DFT results

Calculations on a Si vacancy defect in alpha-quartz silicon dioxide (net charge -4 e) with r²SCAN yield a net atomic charge from Bader analysis for one O atom 1.3 Å from the center of the defect of -1.61 e, a net atomic charge from Bader analysis for one O atom 1.9 Å from the center of the defect of -1.61 e, a mean Bader charge on 2 Si atoms at 1.9 Å from the defect centre of 3.22 e, a net atomic charge from Bader analysis for one O atom 2.4 Å from the center of the defect of -1.60 e, a net atomic charge from Bader analysis for one O atom 2.7 Å from the center of the defect of -1.55 e and a net atomic charge from Bader analysis for one O atom 3.0 Å from the center of the defect of -1.62 e.
With r²SCAN, we obtain for Ga on Al's site next to interstitial O in α-Al2O3 in R-3c (charge 0) a net atomic charge from Bader analysis for one O atom 3.5 Å from the center of the defect of -1.68 e, a net atomic charge from Bader analysis for one O atom 3.6 Å from the center of the defect of -1.68 e, a net atomic charge from Bader analysis for one O atom 4.6 Å from the center of the defect of -1.68 e and a net atomic charge from Bader analysis for one Al atom 4.8 Å from the center of the defect of 2.52 e.
Calculations on O-site N in HfZrO₄ (hafnium zirconate) in Pc, no. 7 (ferroelectric orthorhombic phase with alternating (001) planes of Hf and Zr, q = +1, at the O site neighboring 2 Hf at 2.04–2.13 Å and 1 Zr at 2.17 Å) with r²SCAN yield a mean Bader charge on 2 O atoms at 4.0 Å from the defect centre of -1.34 e, a net atomic charge from Bader analysis for one O atom 4.3 Å from the center of the defect of -1.33 e and a net atomic charge from Bader analysis for one O atom 4.8 Å from the center of the defect of -1.33 e.
With r²SCAN, we obtain for C on O's site next to S on O's site in monoclinic HfO2 in P21/c (charge 0, on the O site with 3 Hf at 2.04 to 2.14 Å and the O site with 4 Hf at 2.14 to 2.25 Å) a net atomic charge from Bader analysis for one O atom 2.9 Å from the center of the defect of -1.34 e, a net atomic charge from Bader analysis for one Hf atom 2.9 Å from the center of the defect of 2.53 e, a mean Bader charge on 2 O atoms at 3.3 Å from the defect centre of -1.30 e, a net atomic charge from Bader analysis for one O atom 3.6 Å from the center of the defect of -1.34 e, a net atomic charge from Bader analysis for one O atom 3.7 Å from the center of the defect of -1.31 e and a net atomic charge from Bader analysis for one O atom 3.8 Å from the center of the defect of -1.30 e.